PBEsol+D3(BJ) predicts that C2H3P (space group Cmc21, orthorhombic) (at 4.5 GPa) has a calculated band gap of 1.8 eV.